Computed values

A Br substitutional on O (Br(O)) in modified-fluorite ruthenium(IV) oxide (1 in 16) was studied in HLE17, where its density of states within about 0.4 eV of the Fermi level equals 0.571 states/eV per atom.

Within DFT-r2SCAN, neutral antisite Ti on the Pd sublattice (Ti(Pd)) in TiPd4 (I4/m) (30-atom cell) is found to have a density of states within about 0.4 eV of the Fermi level of 0.768 states/eV per atom.

Within r2SCAN+rVV10, a Pb substitutional on Al (Pb(Al)) in Rh2PtAl (I-4m2) (1 in 8) is found to have a density of states within about 0.4 eV of the Fermi level of 0.969 states/eV per atom.

Within DFT-PBEsol, a neutral In vacancy (V(In)) in AuIn (P21/m) (24-atom cell) (remark: doubtful: it relaxed to a cell whose proportions differ from the given one's by over 8%) is found to have a density of states within about 0.4 eV of the Fermi level of 0.327 states/eV per atom.

Ba6AgN (R-3) was studied in DFT-PBEsol, where its density of states within about 0.4 eV of the Fermi level equals 1.159 states/eV per atom.

cubic Laves phase TaCo2 was studied in DFT (LDA), where its density of states within about 0.4 eV of the Fermi level equals 1.518 states/eV per atom and its largest spin moment on one atom equals 0.000 μB.

Within rev-vdW-DF2, TiMo3Se2Te6 (P3m1) is found to have a density of states within about 0.4 eV of the Fermi level of 0.328 states/eV per atom.

Sr2PdSn3 (Fmmm) was studied in DFT (LDA), where its density of states within about 0.4 eV of the Fermi level equals 0.435 states/eV per atom.

Within EV93, neutral He in an interstitial position (He(i)) in Sr3AuSn3 (P-1) (28-atom cell) is found to have a density of states within about 0.4 eV of the Fermi level of 0.301 states/eV per atom.

Nb3Ir (Pm-3n) was studied in MN15-L, where its density of states within about 0.4 eV of the Fermi level equals 0.786 states/eV per atom.

Within MS0, Mo3AsP2 (R32) is found to have a density of states within about 0.4 eV of the Fermi level of 0.392 states/eV per atom and an energy of mixing from MoP and MoAs in the P-6m2 structure of 15.83 meV/atom.

Within MVS, Co substituting for Si (site 2 of 2) in Pd2Si (P31m) (1 in 9) is found to have a density of states within about 0.4 eV of the Fermi level of 0.357 states/eV per atom, a spin polarisation near the Fermi level of -27.74 %, a net spin moment of the cell of 3.154 μB and a largest spin moment on one atom of 2.282 μB.

Within DFT-PBEsol, Sc2FeAu (P4/mmm) is found to have a density of states within about 0.4 eV of the Fermi level of 0.600 states/eV per atom.

Within DFT-PBEsol, MgTiZn6 (P4/mmm) is found to have a density of states within about 0.4 eV of the Fermi level of 0.538 states/eV per atom.

Neutral antisite Hf on the Rh sublattice (Hf(Rh)) in Hf2Ti3Rh (R-3m) (24-atom cell) was studied in optPBE-vdW, where its density of states within about 0.4 eV of the Fermi level equals 1.229 states/eV per atom.

Cr2WMoN4 (P3m1) was studied in DFT (LDA), where its density of states within about 0.4 eV of the Fermi level equals 0.598 states/eV per atom.

SrAgGa6 (P4/mmm) was studied in DFT-r2SCAN, where its density of states within about 0.4 eV of the Fermi level equals 0.263 states/eV per atom.

A neutral Hf vacancy (site 2 of 2) in Hf4Zr3N7 (C2/m) (42-atom cell) was studied in DFT-HSE06, where its density of states within about 0.4 eV of the Fermi level equals 0.232 states/eV per atom.

A neutral Hf vacancy (V(Hf)) (4-fold site) in Hf5Pt3 (I4/mcm) (32-atom cell) was studied in mBEEF, where its density of states within about 0.4 eV of the Fermi level equals 0.993 states/eV per atom.

Within OFR2, a Sb substitutional on Te (Sb(Te)) (site 2 of 3) in Hf2NbS3Te3 (P3m1) (1 in 12) is found to have a density of states within about 0.4 eV of the Fermi level of 0.442 states/eV per atom.

Within BLYP, As substituting for Ge (site 1 of 7) in Ge7Si6C3 (R3m) (4.76% As) is found to have a density of states within about 0.4 eV of the Fermi level of 0.169 states/eV per atom.

Within optB88-vdW, a neutral Sr vacancy (V(Sr)) in Sr2Mg4Sn3Bi (P-4m2) (30-atom cell) is found to have a density of states within about 0.4 eV of the Fermi level of 0.289 states/eV per atom.

Within SG4, a neutral Pd vacancy (V(Pd)) in BaIr2PdGa4 (R-3m) (32-atom cell) is found to have a density of states within about 0.4 eV of the Fermi level of 0.413 states/eV per atom.

Within HLE17, PtAgBi6 (R-3) (remark: doubtful) is found to have a density of states within about 0.4 eV of the Fermi level of 0.517 states/eV per atom.

A W substitutional on Mo (W(Mo)) (next to 6 Se) in a sheet of NbMo2Se4Te2 (1 in 6) was studied in DFT-r2SCAN (remark: doubtful: the cells may differ in a second way, such as a distortion that only some of them made, so their differences needn't come from the stated change), where its density of states within about 0.4 eV of the Fermi level equals 0.511 states/eV per atom.

Within DFT-HSE06, Fe substituting for Cu in Pd7Cu (Fm-3m) (1 in 4) (remark: doubtful) is found to have a density of states within about 0.4 eV of the Fermi level of 0.544 states/eV per atom and a net spin moment of the cell of 15.32 μB.

Within DFT-r2SCAN, the neutral Cu self-interstitial (Cu(i)) in CaCu2Al (R-3m) (32-atom cell) is found to have a density of states within about 0.4 eV of the Fermi level of 0.406 states/eV per atom.

Within DFT-HSE06, a Ga substitutional on B (Ga(B)) in SrPt2B (P3212) (1 in 9) is found to have a density of states within about 0.4 eV of the Fermi level of 0.309 states/eV per atom.

Within rev-vdW-DF2, a Sb substitutional on Bi (Sb(Bi)) in BaBi3 (Pm-3m) (1 in 24) (remark: doubtful) is found to have a density of states within about 0.4 eV of the Fermi level of 0.580 states/eV per atom.

Within HSE12s, Ta substituting for Hf (9-fold site) in Hf3CuGa3 (C2/m) (1 in 18) is found to have a density of states within about 0.4 eV of the Fermi level of 0.449 states/eV per atom.

Ca2Pt3AlSi4 (C222) was studied in HSE03, where its density of states within about 0.4 eV of the Fermi level equals 0.303 states/eV per atom.

Within DFT-PBEsol, Nb9Te16Se2 (Cm) (middle pair) is found to have a density of states within about 0.4 eV of the Fermi level of 0.421 states/eV per atom and an interaction energy of the pair (negative for attraction) of 0.276 eV.